Calculated properties

Compound; Symmetry; Case; Functional; Result
InGaSSe; No. 31; -; GGA-PBEsol; "unit-cell parameter a 3.884 Å; lattice constant b 4.526 Å; unit-cell edge length c 10.34 Å; density 5.403 g/cm3; average nearest-neighbor distance ⟨dNN⟩ 2.423 Å; minimum atomic pair distance r_min 2.317 Å"
Sc3InAl2N6; C2/m; neutral In-on-Sc antisite (site 2 of 2), 36-atom cell; AM05; "calculated widest band gap in the vicinity of the Fermi level 1.261 eV; calculated electronic gap between occupied and empty levels 1.261 eV"
Hf₆TiN₇; No. 148; Ti(Hf)⁰ center, periodic cell with 28 atoms; r²SCAN; "average nearest-neighbor outward relaxation at the defect site 0.000 Å; maximum change in position of a host atom 0.087 Å"
Na2LaYTe2S2; P2/m; -; GGA-PBEsol; compression modulus 34 GPa